Computed values

decomposition of surface-bound SiHCl₂ to surface-bound SiCl₂ and hydrogen adatom on Rh(111) / harmonic transition-state theory on RPBE//rev-vdW-DF2 (remark: the saddle is mainly another motion than the bond's breaking) / log10 of the forward rate coefficient in s⁻¹ at 200 °C: 12.3 / log10 of the forward rate coefficient in s⁻¹ at 300 °C: 12.4 / log10 of the forward rate coefficient in s⁻¹ at 400 °C: 12.5 / log10 of the reverse rate coefficient in s⁻¹ per surface site at 300 °C, for unit coverages of the reacting species: 4.1